Q: What does ωB97X-D3(BJ) give for the gas-phase abstraction Ti(N(CH3)2)2Cl2 + O → Ti(CH3NCH2)(N(CH3)2)Cl2 + OH?
A: The C-H distance (reacting bond in the first reactant) is 1.11 Å, the C-H Mayer bond order (reacting bond in the first reactant) is 0.95, the Hirshfeld charge on the Ti in the first reactant is 0.45 e and the Hirshfeld charge on the C at the reaction site in the first reactant is -0.05 e.

Task: estimate the transition-state theory on r2SCAN+rVV10 result for the In adatom on single-layer 1T-SnS2 (remark: this method missed its lab check on barriers; may depend on the cell and k-mesh).
Answer: rate per path of hopping in the easiest direction (25 °C) 8.6e+09 s⁻¹ and rate per path of hopping in the easiest direction (100 °C) 2.3e+10 s⁻¹

Q: What does HISS give for Nb on Hf's site next to Si on Hf's site in monoclinic HfO2 (P21/c) (net spin 0 μB at charge +1 and 1 μB at charge 0) (remark: the host also self-traps holes; such values missed their lab check)?
A: The vertical emission energy if radiative (hole capture at charge 0) is 3.45 eV and the vertical photoionization energy (hole release from charge +1) is 5.48 eV.

Q: What does HISS give for one Cl atom replacing one O atom in amorphous Ga-Zn oxide (Ga:Zn atomic ratio 1:1) (at an O site with original bond lengths of 1.85 and 1.89 Å (Ga–O) and 1.97 Å (Zn–O)) (remark: a learned potential made the glass; not checked against measurements; one site in one model)?
A: The reaction energy of filling the O vacancy (negative if favourable) (from ½Cl2, charge 0 when empty and +1 when filled, Fermi level at the conduction band minimum) is -1.39 eV and the reaction energy of filling the O vacancy (negative if favourable) (from ½Cl2, charge +2 when empty and +1 when filled, Fermi level at the conduction band minimum) is -2.18 eV.